sinoite (disilicon dinitride oxide), Se dopant on an O site, substituted fraction x = 1/12 by HSE12 => calculated widest gap near the Fermi level 6.419 eV, calculated gap between filled and empty levels 6.419 eV
triclinic Ag2AsCuO4 (space group P1, No. 1) by HSE06 hybrid DFT => calculated widest gap near the Fermi level 1.142 eV, calculated gap between filled and empty levels 1.142 eV